{"compound": "Mn₂FeCoN₄", "space_group": "I4̄, No. 82", "method": "SevenNet-0 (machine-learned potential)", "enthalpy of formation [eV per atom]": -0.20}
{"compound": "SrLa₂SnO₆", "space_group": "R3̄, No. 148", "method": "MACE-MPA-0 (machine-learned potential)", "enthalpy of formation [eV per atom]": -2.93}
{"compound": "Co₂AuSn", "space_group": "P4/mmm, No. 123", "method": "PET-OMat-S (machine-learned potential)", "enthalpy of formation [eV per atom]": 0.11}
{"compound": "Co₁₀CuPd", "space_group": "P6̄m2, No. 187", "method": "optB88-vdW", "remark": "doubtful: it includes the strain energy of another functional's geometry", "enthalpy of formation [eV per atom]": 0.07}